DFT (PBEsol) gives a neutral Ti vacancy in vanadium titanium tantalum carbide (VTiTaC3) (P3m1, No. 156) (24-atom cell) a density of states within about 0.4 eV of the Fermi level of 0.341 states/eV per atom.

r2SCAN meta-GGA gives Cl at the Te position (site 1 of 2) in Y8PtP3Te4 (R-3m, No. 166) (6.25% Cl) a density of states within about 0.4 eV of the Fermi level of 0.517 states/eV per atom.

MACE-MPA-0 (machine-learned potential) gives BaSr2Te3 (C2/c) a formation energy of -1.77 eV per atom.

TM predicts that titanium tin platinum selenide (TiSnPt2Se8) (P-1, No. 2) has a density of states within about 0.4 eV of the Fermi level of 0.250 states/eV per atom.

r2SCAN+SOC gives a (0001)-oriented intermetallic Pt8Ag surface (P-31m, No. 162) (6.8 Å film) a surface energy of 1.61 J/m².

r2SCAN+SOC predicts that a (100)-oriented surface of strontium copper gallium nitride (SrCuGaN) (P4/nmm, No. 129) (3.7 Å film) (remark: doubtful: it includes the strain energy of another functional's geometry) has a surface energy of 0.93 J/m².

DFT (PBEsol) gives titanium niobium tantalum carbide (Ti5NbTa2C6) (Amm2, No. 38) a volume of 11.5 Å³ per atom.

HSE06 hybrid DFT predicts that Tl substituting for Sn in α-SnO (P4/nmm) (12.5% Tl) has a density of states within about 0.4 eV of the Fermi level of 0.087 states/eV per atom.

HSE06 hybrid DFT predicts that the (111) surface of Cu2P (Fm-3m) (15.6 Å film) has a work function of 5.11 eV.

r2SCAN meta-GGA gives the (11-20) surface of Hg3ZnTe4 (R3m) (6.8 Å film) a calculated smallest direct gap of 1.208 eV.

OFR2 gives Rh substituting for P in Ag3PS4 (Pmn21) (1 in 4) (remark: doubtful: it includes the strain energy of another functional's geometry) a substitution energy of 1.38 eV.

DFT (PBEsol) predicts that a (100)-oriented surface of uranium copper carbide (UCuC2) (P4/nmm, No. 129) (3.5 Å film) has a work function of 3.15 eV.

HSE06 hybrid DFT gives In at the Ge position in cobalt aluminum germanide (Co2AlGe) (P4/mmm, No. 123) (1 in 8) (remark: doubtful: the cells may be in different spin or electronic states, so their differences needn't come from the stated change) a substitution energy of -4.01 eV.

PET-OMat-S (machine-learned potential) predicts that a neutral C vacancy (next to 1 Mo, 4 Ti and 1 V) in Ti6VMoC4 (R3m) (24-atom cell, from the pure elements) has a formation energy of 2.49 eV.

DFT (PBEsol) predicts that a neutral Ag vacancy (site 2 of 4) in intermetallic AgAl (I4mm, No. 107) (24-atom cell, Al-rich) has a formation energy of 0.76 eV.

LAK gives intermetallic Ru3Pt5Al8 (Pm-3m, No. 221) (remark: doubtful) a density of states within about 0.4 eV of the Fermi level of 0.404 states/eV per atom.